formula	space group	case	functional	remark	result
Ru	P63/mmc	cleavage through a sheet of Co on Ru sites in the (0001) plane, 5.26 Co per nm² or 1 per 3 primitive cells of the plane, neutral cell, cut between atomic planes 2.13 Å apart	PBEsol on rescaled r²SCAN geometries	not checked against measurements; may be of another magnetic state	ideal work of separation to form two relaxed surfaces 5.93 J/m2
titanium diboride	No. 191	cleavage along the (101̄0) plane, AlB₂-type, cleaved between atomic layers 0.87 Å apart to give B- and Ti-terminated surfaces	r²SCAN	not checked against measurements; r2SCAN probably overstates the clean faces' magnetism	relaxed W_sep (1×1 cell, total for the two surfaces) 9.30 J/m2; sum of the unrelaxed surface energies of the two cleavage faces (γ1 + γ2) 10.38 J/m2; ideal cleavage strength (rigid separation) 67.4 GPa; critical opening δc at peak cohesive stress 0.53 Å; rigid separation energy per cut bond 0.90 eV
barium zirconate	No. 221	cleavage along the (110) plane, cubic perovskite, a cut that splits one atomic plane's atoms between the two sides, O outermost on both sides	r²SCAN+rVV10 on r²SCAN geometries	not checked against measurements	relaxed W_sep (1×1 cell, total for the two surfaces) 3.19 J/m2
hafnium carbide	No. 225	cleavage along the (110) plane, interlayer spacing 1.64 Å at the cut, mixed Hf/C termination on both faces	PBEsol on rescaled r²SCAN geometries	not checked against measurements	relaxed W_sep (1×1 cell, total for the two surfaces) 7.82 J/m2; sum of the unrelaxed surface energies of the two cleavage faces (γ1 + γ2) 8.36 J/m2; ideal cleavage strength (rigid separation, estimated at the opening where the r2SCAN stress peaks) 50.7 GPa
gallium oxide	No. 167	cleavage along the (0001) plane, corundum phase, Ga termination on both faces, interlayer spacing 0.60 Å at the cleavage plane	r²SCAN+rVV10 on r²SCAN geometries	not checked against measurements	relaxed W_sep (1×1 cell, total for the two surfaces) 2.92 J/m2; sum of the unrelaxed surface energies of the two cleavage faces (γ1 + γ2) 5.82 J/m2; ideal cleavage strength (rigid separation, estimated at the opening where the r2SCAN stress peaks) 39.9 GPa
Cu	Fm-3m	cleavage through a sheet of Al on Cu sites in the (111) plane, 6.03 Al per nm² or 1 per 3 primitive cells of the plane, neutral cell, cut between atomic planes 2.06 Å apart	r²SCAN+rVV10 on r²SCAN geometries	not checked against measurements	ideal work of separation to form two relaxed surfaces 3.44 J/m2
Al₃Ni₂	No. 164	cleavage along the (101̄0) plane, D5₁₃ lattice, split between planes spaced 1.16 Å, with an Al surface layer on one side and a mixed Ni,Al surface layer on the opposite side	PBEsol on rescaled r²SCAN geometries	not checked against measurements	relaxed W_sep (1×1 cell, total for the two surfaces) 4.01 J/m2; sum of the unrelaxed surface energies of the two cleavage faces (γ1 + γ2) 4.24 J/m2; ideal cleavage strength (rigid separation, estimated at the opening where the r2SCAN stress peaks) 25.1 GPa
iridium	No. 225	cleavage fracture on a (111) plane decorated with Al_Ir substitutional defects, aluminum sheet concentration 3.91/nm², equivalent to 1 in every 4 primitive planar cells, neutral supercell, split at an interlayer distance of 2.22 Å	r²SCAN+rVV10 on r²SCAN geometries	not checked against measurements	ideal work of separation to form two relaxed surfaces 5.81 J/m2
Rh	Fm-3m	cleavage through a sheet of Mn on Rh sites in the (111) plane, 4.0 Mn per nm² or 1 per 4 primitive cells of the plane, neutral cell, cut between atomic planes 2.19 Å apart	RPBE on rescaled r²SCAN geometries	not checked against measurements	ideal work of separation to form two relaxed surfaces 3.62 J/m2
titanium carbide	No. 225	cleavage along the (210) plane, interlayer spacing 0.97 Å at the cut, mixed Ti/C termination on both faces	r²SCAN+rVV10 on r²SCAN geometries	not checked against measurements; may depend on the slab's thickness	relaxed W_sep (1×1 cell, total for the two surfaces) 6.29 J/m2
boron nitride	No. 216	cleavage along the (111) plane, cleaved between atomic layers 1.56 Å apart, one surface B-terminated and the other N-terminated	r²SCAN	not checked against measurements; may depend on the slab's thickness; the slab has begun to turn into another phase	relaxed W_sep (1×1 cell, total for the two surfaces) 11.41 J/m2
tantalum trialuminide	No. 139	cleavage along the (101) plane, D0_22 structure, stepped crack plane in a 5.04 × 7.40 Å oblique cell (angle 73°)	r²SCAN	not checked against measurements; r2SCAN probably overstates the clean faces' magnetism	relaxed cleavage energy (sum over both faces, most stable structure found in r2SCAN) 4.10 J/m2
beryllium selenide	No. 216	cleavage along the (100) plane, cleaved between atomic layers 1.29 Å apart, one surface Se-terminated and the other Be-terminated	r²SCAN	not checked against measurements; may depend on the slab's thickness	relaxed W_sep (1×1 cell, total for the two surfaces) 5.06 J/m2; sum of the unrelaxed surface energies of the two cleavage faces (γ1 + γ2) 5.15 J/m2; rigid separation energy per cut bond 2.14 eV
platinum silicide	No. 62	cleavage along the (101) plane, MnP prototype, lattice parameters b < a < c, cut across a 0.78 Å interplanar gap, each side ending in Si	RPBE on rescaled r²SCAN geometries	not checked against measurements; in r2SCAN the structure is unstable, or nearly so, even before it's strained	relaxed W_sep (1×1 cell, total for the two surfaces) 2.17 J/m2; sum of the unrelaxed surface energies of the two cleavage faces (γ1 + γ2) 2.62 J/m2; ideal cleavage strength (rigid separation, estimated at the opening where the r2SCAN stress peaks) 24.1 GPa
gallium phosphide	No. 216	cleavage along the (111) plane, cleaved between atomic layers 2.36 Å apart, one surface Ga-terminated and the other P-terminated	r²SCAN+rVV10 on r²SCAN geometries	not checked against measurements; may depend on the slab's thickness	relaxed W_sep (1×1 cell, total for the two surfaces) 3.50 J/m2; sum of the unrelaxed surface energies of the two cleavage faces (γ1 + γ2) 3.57 J/m2
titanium	No. 194	cleavage along the (112̄0) plane, cut across the 1.47 Å interlayer gap	r²SCAN	not checked against measurements; a lower magnetic state may have been missed; in r2SCAN the structure is unstable, or nearly so, even before it's strained; r2SCAN probably overstates the clean faces' magnetism	relaxed W_sep (1×1 cell, total for the two surfaces) 4.05 J/m2; sum of the unrelaxed surface energies of the two cleavage faces (γ1 + γ2) 4.19 J/m2; rigid separation energy per cut bond 0.51 eV